DFT results

- exit-channel complex of the gas-phase RuOF4 + TiCl4 → RuOClF3 + TiCl3F ligand exchange, singlet: ωB97X-D3(BJ) Mayer bond order of the additional O–Cl bond between the two reactants 0.14, overall charge on the first reactant's atoms by Hirshfeld (stockholder) partitioning -0.03 e